{"formula": "amorphous InGaZnO4 of low density (5.53 g/cm³)", "case": "O atom (bonded to 1 In and 3 Zn; 3.57 Å from the defect) at an O vacancy (charge +2; the missing O was bonded to 3 Ga and 1 Zn; nearest metals Ga at 2.1 Å, Zn at 2.3 Å, Ga at 2.4 Å, Ga at 2.4 Å and Ga at 3.1 Å)", "xc": "r²SCAN", "remark": "not checked against measurements; a learned potential made the glass; without the cell's charged background, about 0.2 eV higher per unit of positive charge; with the core hole its sign may differ", "initial-state contribution to the O 1s binding energy shift from the average over O atoms in the defect-free film [eV]": 0.46, "O 1s binding energy shift without final-state effects, relative to the same atom in the absence of the defect [eV]": 0.42}
{"formula": "gaseous Ir(OH)", "case": "name: hydroxoiridium", "xc": "CCSD(T)//ωB97X-D3(BJ)", "remark": "not checked against measurements; a ground state's spin is unsure", "EA (adiabatic) [eV]": 1.38}
{"formula": "bcc W(110) / Ti-terminated C49 TiSi2(010) junction", "case": "bottom-up, matched 9:5 in-plane cells, ≤ 1.8% lattice strain, aligned close-packed directions", "xc": "LAK + Landauer transport", "remark": "the same calculation in r2SCAN missed its lab check on sharp joins of pure metals; an idealized interface; may not be converged; a lower structure may exist", "resistance–area product (RA) [fΩ m²]": 11.8, "mean electron reflection probability for incidence from the lower W [%]": 90.5, "mean electron reflection probability for incidence from the upper TiSi2 [%]": 69.0, "area-normalised Landauer conductance, G/A [×10¹⁵ S/m²]": 0.06744}
{"formula": "AlF3(ads) on Ru(0001)", "xc": "rev-vdW-DF2", "nearest-neighbour Al_ads–Ru_surf distance [Å]": 2.59, "nearest-neighbour F_ads–Ru_surf distance [Å]": 2.23, "d_max(Al-F) within the adsorbate [Å]": 1.75}
{"formula": "N at the Ru(0001)/O-terminated α-quartz SiO2(0001) coincidence interface", "case": "solute coverage 1 atom per 0.82 nm², 13:4 coincidence cell, 13.9° rotation, SiO2 strained -0.9% and -0.9%", "xc": "r²SCAN", "remark": "not checked against measurements; an idealized interface, with no sites tried inside the SiO2; the fracture surfaces are metastable; the bare oxygen-rich face may have a lower form", "E_seg^FS, interstitial solute from bulk Ru to the Ru fracture surface (negative = bound) [eV]": -3.13}
{"formula": "gas-phase reaction BMe2(OSiH3) → BMe2 + OSiH3", "xc": "a collision-limit estimate on r2SCAN-D4//PBE0-D3(BJ)", "remark": "not checked against measurements", "log10(k∞,max/s⁻¹) at 200 °C": -46.1, "log10(k∞,max/s⁻¹) at 300 °C": -34.7, "log10(k∞,max/s⁻¹) at 400 °C": -26.7}
{"formula": "SrPd2Ge2", "sg": "I4/mmm", "case": "relaxed using the r2SCAN functional", "xc": "LAK", "Sharvin conductance per unit area through the (001) plane [×10¹⁵ S/m²]": 0.627, "Sharvin conductance per unit area through the (100) plane [×10¹⁵ S/m²]": 0.682, "Sharvin conductance per unit area through the (110) plane [×10¹⁵ S/m²]": 0.654, "Sharvin conductance per unit area through the (101) plane [×10¹⁵ S/m²]": 0.686, "Sharvin conductance per unit area through the (111) plane [×10¹⁵ S/m²]": 0.668}
{"formula": "gas-phase dissociative ionization e⁻ + LaCl2(NHMe) → LaCl(NHMe)⁺ + Cl + 2 e⁻", "xc": "B2GP-PLYP-D3(BJ)//ωB97X-D3(BJ)", "remark": "not checked against measurements", "thermochemical reaction threshold ΔE(0 K) [eV]": 10.65}
{"formula": "gaseous (ethyldimethylamine)trihydridoaluminium (AlH3(NEtMe2))", "case": "Al atom (bonded to 3 H and N), free molecule", "xc": "RPBE ΔSCF on r2SCAN+rVV10 geometries", "remark": "its lab check passed, but lacked some of these elements", "Al 2p3/2 binding energy shift relative to Al bonded to 3 Cl in gas-phase AlCl3 [eV]": -4.01}
{"formula": "β-Si3N4(0001) with 6.0 NH2 and 6.0 NH per nm²", "case": "C atom (in C6H15O3Si; bonded to 2 H, O and C; one of 3 alike) of the adsorbed product of the step N-H* + Si(OEt)4 → N-Si(OEt)3* + EtOH, coverage 0.67 per nm²", "xc": "PBEsol ΔSCF on r2SCAN+rVV10 geometries", "remark": "its lab check passed, but had no case like this; the product may have lower forms", "C 1s core ionization energy (relative to the vacuum level of the surface with no adsorbate, calibrated using one experimental peak) [eV]": 290.87}
{"formula": "gallium at the Σ5 (210)[001] symmetric tilt grain boundary in fcc silver", "case": "most stable interstitial segregation site, A = 0.75 nm² per solute atom", "xc": "r²SCAN", "remark": "this method missed its lab check", "solute segregation energy, referenced to a substitutional site in bulk Ag (negative values favour segregation) [eV]": -0.10}
{"formula": "the gas-phase protolysis IrF6 + N2H4 → Ir(NH2NH)F5 + HF", "xc": "PW6B95-D3(BJ)//ωB97X-D3(BJ)", "remark": "the same calculation in ωB97M-V missed its lab check on activation energies; spin-contaminated; one step's saddle wasn't found in DFT; strong spin-orbit coupling is left out", "transition-state enthalpy at 298 K (relative to the separated reactants, doublet path, step 1 of 2) [kJ/mol]": -112.3}
{"formula": "wz-GaN with a cation-site Gd concentration of 16.7%", "case": "(0001) epitaxial film, biaxial strain of +3%, alloy modelled by one Ga40Gd8N48 SQS, spatially uniform P reversal passing through hexagonal BN-like layers", "xc": "LDA", "remark": "not checked against measurements", "ferroelectric switching barrier [meV per formula unit]": 326.2, "total energy change on polarization reversal with the dopant configuration frozen [meV per formula unit]": 1.3}
{"formula": "an extra Sb atom in amorphous Si3N4", "case": "charge +2, Fermi level at mid-gap, mean over cells' lowest sites", "xc": "HSE06 on r2SCAN geometries", "remark": "not checked against measurements; a learned potential made the glass; the guest binds to a flaw of the glass in some cells", "dissolution energy with respect to a free Sb atom [eV]": 1.47}
{"formula": "wz-AlN with a cation-site Gd concentration of 16.7%", "case": "(0001) film, in-plane biaxial strain -2%, a single quasi-random Al40Gd8N48 configuration", "xc": "r²SCAN", "remark": "not checked against measurements", "longitudinal bulk acoustic wave velocity along the c axis, open circuit [km/s]": 8.70}
{"formula": "H at an interstitial site in amorphous In-Zn oxide (In:Zn = 1:1 at. ratio)", "case": "EF at CBM, ½H2 as reference state, 162-atom structure no. 4", "xc": "HSE06", "remark": "a learned potential made the glass; not checked against measurements; includes a lasting rearrangement of the glass", "energy of formation at the most favourable site as a hydroxyl group with two neighbouring trapped electrons (charge -1) [eV]": -0.09}